First-principles data

OCCH$_2$CC(O)O* dissociation into CH$_2$CC(O)O* and CO* on Ir(100) was studied in RPBE//rev-vdW-DF2 (remark: not checked against measurements), where its ΔE$_r$ (each adsorbed species calculated separately) equals -0.93 eV.
the reaction Rh(CH2CHCHCH2)(Cp)* → Rh(CH2CHCHCH)(Cp)* + H* on Rh(100) was studied in optB88-vdW//rev-vdW-DF2 (remark: this method puts whole depositions too far uphill; an adsorbate's ring lies on the surface, and has nearly left its metal), where its ΔE$_r$ (each adsorbed species calculated separately) equals -0.32 eV.